At the r²SCAN level, Hf6CoGa2 (P-62m) (at 4 GPa) shows a ΔV/V<sub>0</sub> of -2.897 %.
At the PBEsol level, Sc<sub>2</sub>In<sub>2</sub>GaN<sub>5</sub> (R3m, no. 160) (at 10 GPa) shows a ΔV/V<sub>0</sub> of -4.422 %.
At the r²SCAN level, Hf6NO (R-3) (at 3 GPa) shows a ΔV/V<sub>0</sub> of -1.805 %.
According to r²SCAN, Hf<sub>3</sub>In<sub>2</sub> (R-3m, no. 166) (at 1 GPa) has a ΔV/V<sub>0</sub> of -0.873 %.